First-principles data

MACE-MPA-0 (machine-learned potential) gives zinc incorporated on the gallium sublattice (Zn_Ga) (site 6 of 6) in Ga₆NP₂As₃ (Pm) (1 out of 12) a substitutional energy of 0.46 eV.

HSE06 hybrid DFT predicts that Pb₂NaRbAs₂ (P3m1) has a lattice parameter a of 4.271 Å, a c-axis length of 12.25 Å, a calculated density of 5.770 g/cm³, a mean nearest-neighbour distance of 2.940 Å and a shortest interatomic distance d_min of 2.814 Å.

EV93 gives Sn3Ge3Si2C4 (P1) a DOS within ~0.4 eV of EF of 0.103 states/eV per atom.

r2SCAN+SOC predicts that ZnZr₂N(112̄0) surface (R3̄m) (film thickness 8.1 Å) has a DOS within ~0.2 eV of EF of 0.572 states/eV per atom.

DFT (PBEsol) gives SnCuHf (P4/nmm) a lattice parameter a of 3.967 Å and a c-axis length of 6.936 Å.

BEEF-vdW gives silver incorporated on the copper sublattice (Ag_Cu) in H₆Cu₃ZnO₆Cl₂ (P3̄m1) (1 out of 6) a total magnetization of the cell of 5.993 Bohr magnetons and a largest local spin magnetic moment μ_spin of 0.624 Bohr magnetons.

HSE06 hybrid DFT predicts that Cu₂NiCoMoNb₃ (Pmm2) has a DOS within ~0.4 eV of EF of 0.484 states/eV per atom, a spin polarization around the Fermi energy of 11.12 % and a largest local spin magnetic moment μ_spin of 1.844 Bohr magnetons.

r2SCAN meta-GGA gives the (100) surface of Sr2CoOsO6 (I4/m) (5.5 Å film) a mean nearest-neighbour distance of 1.974 Å, a height difference between the highest and lowest nuclei in the film of 4.891 Å and a shortest interatomic distance d_min of 1.725 Å.

TPSSh predicts that silicon incorporated on the phosphorus sublattice (Si_P) (next to 2 Al and 2 B) in Al₃GaB₂P₆ (C2) (1 out of 18) (remark: doubtful) has a computed widest gap in the density of states around EF of 0.430 eV.

r2SCAN meta-GGA gives Pb₃SnO₈ (Pm) an avg. distance from Pb to its 7 NNs of 2.248 Å and an avg. distance from Sn to its 7 NNs of 2.171 Å.

HISS predicts that the (001) surface of AuCu2 (I41/amd) (11.5 Å film) (remark: doubtful: it includes the strain energy of another functional's geometry) has an E_surf of 1.10 J m-2.

r2SCAN meta-GGA predicts that a neutral Ru vacancy (site 1 of 2) in Sr2Ru3O8 (C2/m) (26-atom cell) has a DOS within ~0.4 eV of EF of 0.343 states/eV per atom, a spin polarization around the Fermi energy of 31.32 %, a total magnetization of the cell of 8.001 Bohr magnetons and a largest local spin magnetic moment μ_spin of 1.744 Bohr magnetons.

r2SCAN meta-GGA gives the (001) surface of LaO3 (Cmcm) (10.4 Å film) (remark: doubtful: the cell's symmetry or starting geometry may have kept it from a lower structure) an E_surf of 0.77 J m-2.

PET-OMat-S (machine-learned potential) predicts that In₆TeSe₂S₁₂ (I4/m) has an energy relative to the composition-weighted average of In₂TeS₄ and In₂SeS₄ in their I4/m forms of 2.855 meV atom⁻¹.

DFT-LDA gives a 2D form of Ti₂STe₃ (Pm) (2 monolayers) (remark: doubtful) a work function Φ of 5.22 eV.

HSE06 hybrid DFT predicts that Ru7Co (P-6m2) has a computed bandgap of 0.00 eV.